With HISS, we obtain for interstitial O in a-InGaZnO₄ cooled at a rate of 3 K ps⁻¹ (at a site where it rests at charge 0 as a peroxide ion, with O bonded to Ga at 1.98 Å, In at 2.39 Å, In at 2.48 Å, and O bonded to Zn at 2.09 Å, Zn at 2.12 Å, Ga at 2.13 Å, Fermi level at the conduction band minimum, against ½O2) (remark: a learned potential made the glass; not checked against measurements, and a related check on crystals missed; one site in one model) a formation energy (charge 0) of 0.91 eV.
Calculations on the CH₃C(O)CC(CH)O/Mo(110) adsorption system with optB88-vdW//rev-vdW-DF2 (remark: the same calculation in rev-vdW-DF2 missed its lab check) yield a formation energy (against CH4(g), H2O(g) and H2(g)) of 3.41 eV.
With DD-PBE0, we obtain for interstitial N₂ in an amorphous In–Ga–Zn oxide with atomic ratio In:Ga:Zn = 3:1:1 (site beside a cavity, molecular N₂ when q = 0, metal-bonded through only one N, N–In bond length 2.62 Å, n-type limit with EF at the CBM, vs. N₂ gas) (remark: a learned potential made the glass; not checked against measurements; without dispersion; one site in one model) a formation energy (charge 0) of 1.43 eV.
With r2SCAN, we obtain for F on O's site in amorphous In-Ga-Zn oxide (In:Ga:Zn = 2:1:1) (at an O site originally bonded to Zn at 1.94 Å, In at 2.12 Å, In at 2.14 Å, In at 2.19 Å, Fermi level at the conduction band minimum, against ½F2 and ½O2) (remark: a learned potential made the glass; not checked against measurements; one site in one model) a formation energy (charge +1) of -0.89 eV.
Calculations on oxygen interstitial (O_i) in a-In-Ga-Zn-O with In:Ga:Zn = 4:1:1 (site whose q = 0 relaxed structure is a peroxide, cation distances 2.01 Å (Zn), 2.21 Å (In) and 2.65 Å (In) for one O, 2.20 and 2.26 Å (both In) for the other, n-type limit with EF at the CBM, ½O₂ reservoir) with HISS (remark: a learned potential made the glass; not checked against measurements, and a related check on crystals missed; one site in one model) yield a formation energy (charge -2) of -1.37 eV.
With RPBE//rev-vdW-DF2, we obtain for the Mo₂N(001) slab (β phase, Mo/N termination) with MoN(PF₃)₂ adsorbed (remark: the same calculation in rev-vdW-DF2 missed its lab check) a formation energy (against Mo(s), HF(g), PH3(g), NH3(g) and H2(g)) of -1.79 eV.
Calculations on SiOCH(CH2N(CH3)2)(CH3) adsorbed on Ni/Si-terminated NiSi(111) precovered with 7.8 O per nm² (1.16 nm² surface supercell) with r²SCAN+rVV10//rev-vdW-DF2 (remark: the same calculation in rev-vdW-DF2 missed its lab check on clean surfaces; the surface itself rearranges; the layer rearranges into a lower form than its reference; the search may have missed a lower arrangement of the layer) yield a formation energy (against CH4(g), NH3(g), H2O(g), SiH4(g) and H2(g)) of 2.23 eV and a change in adsorption energy from the clean surface (positive if weaker) of 0.15 eV.
Calculations on cyclo-CH₂CH₂CHCHCH_ads at the Rh(211) surface with r²SCAN+rVV10//rev-vdW-DF2 (remark: the same calculation in rev-vdW-DF2 missed its lab check; the slab's lower magnetic state isn't used) yield a formation energy (against CH4(g) and H2(g)) of 3.48 eV.